Calculated properties

Q: What does DFT-PBEsol give for trigonal Al$_{4}$GaInP$_{6}$ (P3m1, #156)?
A: The theoretical band gap is 1.05 eV.

Task: estimate the PBE+D3(BJ) result for CdI2-type magnesium dibromide (P$\bar{3}$m1, #164) (-1% (0001) biaxial strain).
Answer: volume 25.9 Å³ per atom

Q: What does DFT-PBE give for tetragonal GaInAg$_{2}$Te$_{4}$ (I$\bar{4}$, #82)?
A: The volume is 33.3 Å³ per atom.

Q: What does DFT-PBEsol give for trigonal Al$_{2}$GaInN$_{4}$ (P3m1, #156)?
A: The volume is 11.9 Å³ per atom.

Q: What does rev-vdW-DF2 give for orthorhombic Sn$_{2}$Li$_{7}$ (Cmmm, #65) (uniaxial strain ∥ [010]: +1%)?
A: The density of states within about 0.4 eV of the Fermi level is 0.177 states/eV per atom, the energy relative to the unstrained cell is 0.297 meV/atom and the uniaxial stress, positive in tension is 0.564 GPa.

Q: What does DFT-PBE give for rhombohedral CaSrS$_{2}$ (R$\bar{3}$m, #166)?
A: The elastic constant C13 is 32.75 GPa, the elastic constant C33 is 92.46 GPa, the elastic constant C44 is 41.16 GPa, the Poisson's ratio (Hill average) is 0.225, the longitudinal speed of sound in a polycrystal is 5.652 km/s and the transverse speed of sound in a polycrystal is 3.368 km/s.

Q: What does DFT-PBE give for tetragonal Pb$_{2}$ScSbO$_{6}$ (P4/mmm, #123)?
A: The mean electron mass is 0.30 electron masses.

Task: estimate the PET-OMat-S (machine-learned potential) result for tetragonal Cs$_{3}$RbBrICl$_{2}$ (P4/mmm, #123).
Answer: energy of formation -1.91 eV per atom

Task: estimate the DFT-HSE06 result for tetragonal barium hydride iodide (P4/nmm, #129) (+2.25% [100]/[001] shear strain).
Answer: theoretical band gap 3.82 eV

Task: estimate the DFT-r2SCAN result for cotunnite hafnium(IV) oxide (-1.5% (100) biaxial strain).
Answer: energy relative to the unstrained cell 6.642 meV/atom and mean in-plane stress, positive in tension -7.327 GPa

Q: What does DFT-PBEsol give for cubic SnAu$_{2}$Ag (F$\bar{4}$3m, #216) (remark: doubtful)?
A: The density of states within about 0.2 eV of the Fermi level is 0.266 states/eV per atom.

Q: What does r2SCAN+rVV10 give for orthorhombic Ni$_{5}$Co$_{4}$Fe$_{2}$Mn (Pmmm, #47)?
A: The net moment is 1.64 μB per atom.

Task: estimate the DFT-PBEsol result for a 2D sheet of SnHfS$_{2}$Te$_{2}$ (uniaxial strain of +3% in the sheet plane, transverse to the shortest primitive vector).
Answer: transverse strain in the plane -1.032 %

Q: What does DFT (LDA) give for tetragonal Ni$_{3}$Pt$_{2}$Fe$_{3}$ (P4mm, #99)?
A: The largest spin moment on one atom is 2.732 μB.

Q: What does DFT-PBEsol give for zinc-blende tin monocarbide (F$\bar{4}$3m, #216)?
A: The hole mass (harmonic mean over directions) is 0.174 m_e, the shear modulus (Hill average) is 87.80 GPa, the Young's modulus (Hill average) is 216.2 GPa, the elastic constant C11 is 209.2 GPa and the elastic constant C12 is 96.73 GPa.

Q: What does PET-OMAD-S+D3(BJ) (machine-learned potential) give for trigonal YAlO$_{3}$ (P3m1, #156) (pressure: 4 GPa) (remark: without LO-TO splitting)?
A: The top optical phonon is 717 cm⁻¹.